Calculated properties

GGA-PBE run on Hf3Zr2N5 (space group #166) finished: crystallographic density Dx = 11.03 g/cc, mean distance to the closest neighbouring atom = 2.260 Å, lattice parameter a = 3.222 Å, c lattice constant = 39.58 Å, average nearest-neighbor distance at the 6-coordinate Hf site = 2.256 Å